Computed values

hexagonal SrRh6SiAs3 in P-6m2, #187, neutral arsenic interstitial, vs. pure elements, 33 atoms/cell / rev-vdW-DF2 (remark: doubtful: it includes the strain energy of another functional's geometry) / E_f: 5.1 eV
Ti2MnTe6, neutral Ti vacancy in a sheet, 27-atom cell, from the pure elements / hybrid DFT (HSE06) (remark: doubtful: it includes the strain energy of another functional's geometry) / E_f: 4.0 eV
tetragonal Zr2Cu2GeSiAs2 in P-4m2, #115, neutral arsenic antisite on the copper site (site 2 of 2), vs. pure elements, 32 atoms/cell / SevenNet-0 (machine-learned potential) / E_f: 1.6 eV
ZrTi2Se6, neutral selenium vacancy defect (next to 1 Ti and 2 Zr) in a sheet, vs. pure elements, 27 atoms/cell / hybrid DFT (HSE06) (remark: doubtful: it includes the strain energy of another functional's geometry) / E_f: 2.9 eV
rhombohedral Ti7Al6 in R-3m, #166, neutral titanium vacancy defect (15-fold site), Al-rich limit, 52-atom supercell / rev-vdW-DF2 (remark: doubtful: it includes the strain energy of another functional's geometry) / E_f: 2.9 eV
RuRh5Pd2 in I4/mmm, neutral Rh-on-Pd antisite, 32-atom cell, from the pure elements / DFT (r2SCAN) / E_f: 0.0 eV
HfZr2V2N5 in R-3m, neutral N vacancy (next to 6 Zr), 40-atom cell, from the pure elements / PET-OMat-S (machine-learned potential) / E_f: 3.4 eV
triclinic In2Ga5P6As in P1, #1, neutral phosphorus vacancy defect (site 1 of 6), vs. pure elements, 42 atoms/cell / DFT (r2SCAN) / E_f: 2.9 eV